DFT results

When the reaction O-H* + Ru(C6H6)(chd) → O-Ru(C6H6)(chd·H)* (Ru(C6H6)(chd) = (benzene)(1,3-cyclohexadiene)ruthenium) at a full inhibitor layer of acetic acid (bound by AcOH + OH* → C2H3O2* + H2O; 0.7 per nm²) on methylated a-SiO2 representing SiOCH, with surface densities of 2.8 nm⁻² for Si-CH3 and 1.4 nm⁻² for OH (1.45 nm² surface unit cell) is calculated with r2SCAN+rVV10 (remark: not checked against measurements; a spectator ligand has slipped on or left its metal; from a constrained structure, not a true saddle; one patch of a glass that a learned potential made; the slab may have a lower form), the transition-state energy relative to the separated reactants is 1.55 eV, the ETS − EIS, with the adsorbed state as initial state (IS) is 2.15 eV and the ΔETS, inhibited minus uninhibited surface, each at its best site is 1.35 eV.
We ran r2SCAN+rVV10 on the reaction [C6H15O3Si]* + MoO2Cl2 → Cl* + [C6H15O3Si]MoO2Cl* at a full inhibitor layer of trimethoxy(propyl)silane (bound by Si(nPr)(OMe)3 → SiC6H15O3* + ½ H2; 1.9 per nm²) on bare Ru(0001) slab (1.57 nm² surface unit cell) (remark: not checked against measurements; the top may be a constrained point on the way into the layer) and found that its transition-state energy relative to the separated reactants is -0.48 eV.
When the reaction N-[C4H8O]* + Ru(EtCp)2 → N-Ru(EtCp)* + [C4H8O]EtCp* (Ru(EtCp)2 = bis(ethylcyclopentadienyl)ruthenium) at a full inhibitor layer of butanal (bound by butanal → C4H8O*; 0.9 per nm²) on amorphous Si3N4 with 4.3 NH2 and 4.3 NH per nm² (1.16 nm² cell) is calculated with rev-vdW-DF2//r2SCAN+rVV10 (remark: not checked against measurements; a structure isn't fully relaxed; from a constrained structure, not a true saddle; its edge-sharing tetrahedra may be unusually reactive; one patch of a glass that a learned potential made; the slab has a lower form), the transition-state energy relative to the separated reactants is 4.70 eV and the ETS − EIS, with the adsorbed state as initial state (IS) is 5.66 eV.